SnGeBi2S5 (space group R3m); r²SCAN+rVV10; energy of formation -0.40 eV/atom
RhTa (space group Cmcm); r²SCAN; energy of formation -0.48 eV/atom